Calculated properties

A Mg monovacancy (V_Mg) in rock-salt magnesia (μ_tot(q = -1) = 1 μB, μ_tot(q = -2) = 0 μB) was studied in DD-r2SCAN, where its mass-weighted structural difference ΔQ = (Σ mi ΔR_i²)^½ between charge states -1 and -2 equals 1.69 amu^½ Å and its largest shift in atomic position between the relaxed -1 and -2 charge states equals 0.16 Å.

A Ga atom (bonded to 4 O; to 5 O without the defect; 3.69 Å from the defect) at an O vacancy with one H 3.9 Å away (charge -1; as H on metal; the missing O was bonded to 2 Ga and 2 Zn; the metals nearest to the vacant site are Ga at 1.4 Å, Ga at 1.7 Å, Ga at 2.1 Å, Ga at 3.0 Å and Ga at 3.6 Å) in non-crystalline Ga-Zn oxide of metal composition Ga:Zn = 5:1 was studied in r2SCAN (remark: such values missed their lab check; a learned potential made the glass; metals trap two of the electrons), where its ⁷¹Ga quadrupolar coupling constant C_Q equals -18.4 MHz and its asymmetry ηQ of the quadrupole coupling tensor equals 0.74.

Within r2SCAN+rVV10, Cd adatom on freestanding 1T-PtSe2 (monolayer) with an isolated Pt vacancy (remark: this method missed its lab check; may not be converged) is found to have a relative energy of the permeation transition state (reference: isolated atom) of -0.50 eV, a saddle-point energy for Cd permeation through the sheet, relative to bulk Cd of 0.82 eV and an energy difference between the penetration transition state and an adatom on the pristine sheet, positive if the transition state is higher of -0.22 eV.

Within RPBE ΔSCF on r2SCAN+rVV10 geometries, a surface Ti atom (bonded to H and 9 Ti; 0.1 Å below the adsorbate-free surface's top heavy atom) beside reacted hexafluoroacetylacetone (enol) (split into C5HF4O2 (on Ti), 2 × F (on Ti) and H (on Ti)) on bare Ti(0001) (coverage 0.84 per nm²) (remark: its lab check passed, but had no case like this; other products may be lower) is found to have a binding energy of the Ti 2p3/2 photoemission line (zero at the Fermi level, calibrated using one measured line) of 453.57 eV and a Ti 2p3/2 BE shift from the substrate signal of -0.17 eV.